Calculated properties

Calculations on GaInS2 (R3m) with PBE+D3(BJ) yield a minimum optical phonon frequency ω_min at the Γ point (imaginary modes negative) of 56.20 cm-1.

Calculations on As2Ga4InP3 (R3m) with MACE-MPA-0+D3(BJ) (machine-learned potential) yield a minimum optical phonon frequency ω_min at the Γ point (imaginary modes negative) of 39.33 cm-1.

Calculations on BiSbSeTe2 (R3m) with SevenNet-l3i5+D3(BJ) (machine-learned potential) yield a minimum optical phonon frequency ω_min at the Γ point (imaginary modes negative) of 39.61 cm-1.

With PET-MAD-S 1.6 (machine-learned potential), we obtain for BeZn3S3Se (R3m) a minimum optical phonon frequency ω_min at the Γ point (imaginary modes negative) of 55.42 cm-1.